## α-cristobalite SiO2(101) with a single-silanol density of 4.9 nm⁻², loss peak (mostly the O-H stretch of hydrogen-bonded OH bonded to Si) in the infrared difference spectrum (after less before, reacting groups only, field normal to the surface, 20 cm-1 line width) of the step O-MoCl4* + SiH4 → O-MoHCl3* + SiH3Cl (earlier: MoCl5 binds at O-H and loses Cl as HCl), simulation cell of 1.6 nm²
r2SCAN+rVV10 results
remark: such values missed their lab check in r2SCAN+rVV10; noisy force constants; the product may have lower forms
harmonic frequency ω: 3635 cm-1

## (0001) face of beta-Si3N4 carrying 6.0 NH2 sites and 6.0 NH sites per nm², gain peak (mostly the umbrella of CH3 bonded to C) in the infrared difference spectrum (after less before, reacting groups only, field normal to the surface, 20 cm-1 line width) of the step N-H* + Si(nPr)(OMe)3 → N-Si(nPr)(OMe)2* + MeOH, simulation cell of 1.5 nm²
r2SCAN+rVV10 results
remark: such values missed their lab check in r2SCAN+rVV10; the product may have lower forms
harmonic frequency ω: 1387 cm-1

## otherwise H-covered Si(111), band of the bend of SiH bonded to three Si (4 modes per cell) at the reacting site after the step SiHCl3(g) → SiHCl2* + Cl* (at two neighbouring top atoms (bare Si and bare Si)), 1.2 nm² cell
DFT (PBEsol) results
remark: the product may have lower forms
intensity-weighted harmonic frequency ΣI_iω_i/ΣI_i: 588 cm-1

## amorphous HfO2 with 6.7 OH per nm², band of the bend of OH bonded to two Hf (the highest in wavenumber of 7 such; one mode per cell) at the reacting site after the step O-HfCl3* + H2O → O-HfCl2(OH)* + HCl (earlier: HfCl4 binds at O-H and loses Cl as HCl), 1.2 nm² cell
rev-vdW-DF2 results
remark: such values missed their lab check in r2SCAN+rVV10; one small patch, and a learned potential made the glass; the product may have lower forms
harmonic frequency ω: 1266 cm-1